Simulation summary

r2SCAN+rVV10 gives C4H6FKN2O6S (P-1) a mean Bader basin volume (F) of 14.5 Å³. r2SCAN predicts that La₂AgZn₃Ge₄ (P4̄m2) has an interband ε2 (3 eV) of 17 and an interband ε2 (5 eV) of 7.5.